Simulation summary

At the r2SCAN+SOC level, a neutral H interstitial defect (H$_{\mathrm{i}}$) in Bi$_3$Ca$_4$Ba$_2$F$_2$ (space group I4/mmm, no. 139) (33-atom cell) shows a density of states within about 0.4 eV of the Fermi level of 0.432 states/eV per atom.
At the TASK level, the (100) facet of Sn$_3$Ag$_8$ (space group C2/m, no. 12) (13.6 Å film) shows a calculated band gap of 0.00 eV.
According to WC, the neutral Sr self-interstitial (Sr$_{\mathrm{i}}$) in Rh$_2$SrO$_6$ (space group P$\bar{3}$1m, no. 162) (27-atom cell) has a density of states within about 0.4 eV of the Fermi level of 0.689 states/eV per atom, a spin polarisation near the Fermi level of -8.95 %, a net spin moment of the cell of 6.776 μB and a largest spin moment on one atom of 0.619 μB.
At the DFT-HSE06 level, neutral antisite Pt on the Ir sublattice (Pt$_{\mathrm{Ir}}$) in PtIr$_2$Zr (space group P4/mmm, no. 123) (32-atom cell, from the pure elements) (remark: doubtful: it includes the strain energy of another functional's geometry) shows a formation energy of -0.38 eV.